Simulation summary

According to DFT (r2SCAN), Ta4AlGe (I422) has an electronic DOS in a window of about ±0.4 eV centered on the Fermi energy of 0.568 states/eV per atom.
At the r2SCAN+D3(BJ) level, the point defect Li_i^0 in HfWTi2O8 (C2/m) (calculated in a cell of 36 atoms) shows an electronic DOS in a window of about ±0.4 eV centered on the Fermi energy of 0.291 states/eV per atom, a spin polarization P close to the Fermi level of 73.53 %, a net spin magnetisation per cell of 6.999 μ_B and a maximum spin magnetic moment on a single atom of 0.830 μ_B.
According to r2SCAN+D3(BJ)+SOC, the point defect Pt_Ge (site 2 of 2) in Pd2Ge (P31m) (on 1 of 9 sublattice sites) has an electronic DOS in a window of about ±0.4 eV centered on the Fermi energy of 0.358 states/eV per atom.
According to hybrid DFT (HSE06), TaIrSi (Pnma) has an electronic DOS in a window of about ±0.4 eV centered on the Fermi energy of 0.179 states/eV per atom.
According to r2SCAN+D3(BJ)-ATM, the point defect Al_Si (next to 1 Ge, 4 Si and 5 W) in WGeSi (P4mm) (on 1 of 16 sublattice sites) has an electronic DOS in a window of about ±0.4 eV centered on the Fermi energy of 0.180 states/eV per atom.
At the WC level, the point defect Zr_Y (6-fold site) in YCo3Ga2 (P6/mmm) (on 1 of 6 sublattice sites) shows an electronic DOS in a window of about ±0.4 eV centered on the Fermi energy of 0.996 states/eV per atom, a spin polarization P close to the Fermi level of -41.06 %, a net spin magnetisation per cell of 11.19 μ_B and a maximum spin magnetic moment on a single atom of 1.331 μ_B.
According to DFT (r2SCAN), Bi substituting for Sn (site 1 of 2) in a sheet of Sn3Se4 (1 in 12) (remark: doubtful: the cells may differ in a second way, such as a distortion that only some of them made, so their differences needn't come from the stated change) has an electronic DOS in a window of about ±0.4 eV centered on the Fermi energy of 0.399 states/eV per atom.
According to MS-PBEl, TiMnCo2 (P4/mmm) (remark: doubtful) has an electronic DOS in a window of about ±0.4 eV centered on the Fermi energy of 0.334 states/eV per atom, a spin polarization P close to the Fermi level of 48.42 % and a maximum spin magnetic moment on a single atom of 3.356 μ_B.